Computed values

MgCdSSe (space group Pmm2), -0.8% biaxial strain in the (010) plane
functional: DFT (PBEsol)
remark: without LO-TO splitting
top zone-centre optical mode: 340 1/cm